Simulation summary

Task: estimate the LDA (VWN) result for trigonal TiHfSe₄ (P3̄m1) (with the lattice vectors of TiPtSe₄) (remark: doubtful).
Answer: density of states N(E) averaged over approximately EF ± 0.2 eV 0.236 states/eV per atom

Q: What does LDA give for Re2OsB2 (P4/mbm)?
A: The density of states N(E) averaged over approximately EF ± 0.2 eV is 0.583 states/eV per atom.

Task: estimate the r2SCAN result for rhombohedral Ni₄GeSi₃ (R3).
Answer: density of states N(E) averaged over approximately EF ± 0.2 eV 0.322 states/eV per atom

Task: estimate the PBE result for Fe6AlAsN2 (I-42m).
Answer: density of states N(E) averaged over approximately EF ± 0.2 eV 0.623 states/eV per atom, degree of spin polarisation around EF 14.17 % and highest spin magnetic moment among all atomic sites 1.744 μ_B

Task: estimate the WC result for MnFe2Pd3 (P4/mmm) (+3% shear strain between [001] and [100]).
Answer: density of states N(E) averaged over approximately EF ± 0.2 eV 0.729 states/eV per atom, degree of spin polarisation around EF -60.34 % and highest spin magnetic moment among all atomic sites 3.815 μ_B

Task: estimate the PBE result for ZrMoTe8 (P422).
Answer: density of states N(E) averaged over approximately EF ± 0.2 eV 0.323 states/eV per atom

Task: estimate the PBE result for Pt3Cu3Al2 (R-3m).
Answer: density of states N(E) averaged over approximately EF ± 0.2 eV 0.298 states/eV per atom

Q: What does PBE give for a sheet of PdNb2S6?
A: The density of states N(E) averaged over approximately EF ± 0.2 eV is 0.157 states/eV per atom.

Task: estimate the revPBE result for tetragonal WCoAl₂ (P4/mmm).
Answer: density of states N(E) averaged over approximately EF ± 0.2 eV 0.525 states/eV per atom and mean magnitude of the group velocity on the Fermi surface 4.206 10⁵ m/s

Task: estimate the r2SCAN result for NiAl (C2/m) (+2% biaxial strain in the (010) plane) (remark: doubtful: the average over energy may be far from the value at the Fermi level itself, and can even change the other way).
Answer: density of states N(E) averaged over approximately EF ± 0.2 eV 0.497 states/eV per atom

Task: estimate the r2SCAN result for cubic CoAuCuIn (F4̄3m) ((110) in-plane biaxial strain of -3.6%).
Answer: density of states N(E) averaged over approximately EF ± 0.2 eV 0.466 states/eV per atom, mean magnitude of the group velocity on the Fermi surface 6.507 10⁵ m/s, degree of spin polarisation around EF -42.99 % and highest spin magnetic moment among all atomic sites 1.576 μ_B

Task: estimate the PBE result for Al4TeSeP2 (Fmm2).
Answer: density of states N(E) averaged over approximately EF ± 0.2 eV 0.310 states/eV per atom

Task: estimate the r2SCAN result for bcc W.
Answer: density of states N(E) averaged over approximately EF ± 0.2 eV 0.389 states/eV per atom and mean magnitude of the group velocity on the Fermi surface 8.464 10⁵ m/s

Q: What does PBE give for TiYAl2O6 (P4/mmm)?
A: The density of states N(E) averaged over approximately EF ± 0.2 eV is 0.231 states/eV per atom, the degree of spin polarisation around EF is 99.90 % and the highest spin magnetic moment among all atomic sites is 0.954 μ_B.

Q: What does LDA give for orthorhombic CaZrMn₂Co₂ (Imm2) ((001) in-plane biaxial strain of +1%)?
A: The density of states N(E) averaged over approximately EF ± 0.2 eV is 1.141 states/eV per atom, the degree of spin polarisation around EF is -3.51 % and the highest spin magnetic moment among all atomic sites is 1.709 μ_B.

Q: What does PBEsol give for orthorhombic ZrTaSiGe (Pmm2) (+1% biaxial strain parallel to (010), zero out-of-plane strain)?
A: The density of states N(E) averaged over approximately EF ± 0.2 eV is 0.444 states/eV per atom, the strain-induced change in total energy is 3.029 meV/atom and the average in-plane stress (σxx + σyy)/2 (tensile > 0) is 2.950 GPa.